r2SCAN shifted to the HSE06 gap run on Pa2PoO7 (space group R-3m) finished: refractive index at 589 nm (across c) = 2.42, refractive index at 589 nm (along c) = 2.48
r2SCAN shifted to the HSE06 gap run on calcium peroxide (space group Immm) finished: refractive index at 589 nm (along a) = 1.64, refractive index at 589 nm (along b) = 1.86, refractive index at 589 nm (along c) = 1.67; vs observed: CaO2 (tetragonal, I4/mmm): refractive index 1.895 (at 589 nm)
r2SCAN shifted to the HSE06 gap run on orthorhombic perovskite lead zirconate (space group Pbam) finished: refractive index at 589 nm (along a) = 2.39, refractive index at 589 nm (along b) = 2.42, refractive index at 589 nm (along c) = 2.41; vs observed: refractive index 2.2 (at 589 nm, greatest principal value)
r2SCAN shifted to the HSE06 gap run on PrGa3(BO3)4 (space group R32) finished: refractive index at 589 nm (across c) = 1.82, refractive index at 589 nm (along c) = 1.76
r2SCAN+rVV10 shifted to the HSE06 gap run on potassium selenocyanate (space group P21/c) finished: refractive index at 589 nm (at 43° from a) = 1.64, refractive index at 589 nm (at 30° from c) = 1.92, refractive index at 589 nm (along b) = 1.99
r2SCAN+rVV10 shifted to the HSE06 gap run on Cs2K2OCl2 (space group I4/mmm) finished: refractive index at 589 nm (across c) = 1.62, refractive index at 589 nm (along c) = 1.77
r2SCAN+U shifted to the HSE06 gap run on Na4LiVCl8 (space group Cmmm) finished: refractive index at 589 nm (along a) = 1.67, refractive index at 589 nm (along b) = 1.62, refractive index at 589 nm (along c) = 1.69
r2SCAN+rVV10 shifted to the HSE06 gap run on CuOsBr6 (space group C2/m) finished: refractive index at 589 nm (along b) = 1.82, refractive index at 589 nm (perpendicular to the bc plane) = 3.33, refractive index at 589 nm (along c) = 3.60
r2SCAN+U shifted to the HSE06 gap run on FeTi(PO4)2 (space group P1) finished: refractive index at 589 nm (at 51° from c) = 1.90, refractive index at 589 nm (at 40° from b) = 1.91, refractive index at 589 nm (at 29° from a) = 1.92
r2SCAN shifted to the HSE06 gap run on CuMg14ZnO16 (space group P4/mmm) finished: refractive index at 589 nm (across c) = 1.71, refractive index at 589 nm (along c) = 1.92
r2SCAN+rVV10 shifted to the HSE06 gap run on NbS2I2 (space group P-1) finished: refractive index at 589 nm (at 17° from c) = 2.57, refractive index at 589 nm (at 29° from a) = 2.86, refractive index at 589 nm (at 58° from b) = 2.90
r2SCAN+rVV10 shifted to the HSE06 gap run on K2ZnGeTe4 (space group I-42m) finished: refractive index at 589 nm (across c) = 3.20, refractive index at 589 nm (along c) = 3.71